First-principles data

HSE06 on r2SCAN geometries predicts that a Zn atom (bonded to 4 O; 3.79 Å from the defect) at interstitial H (charge -1; as a hydroxyl; nearest metals Zn at 2.5 Å, Zn at 2.5 Å, Zn at 3.2 Å, Ga at 3.6 Å and In at 3.6 Å) in amorphous InGaZnO4 of low density (4.75 g/cm³) (remark: such values missed their lab check; a learned potential made the glass; metals trap two of the electrons, and in HSE06 such forms are almost never as stable as charge +1) has a quadrupole coupling C_Q of ⁶⁷Zn of -26.9 MHz.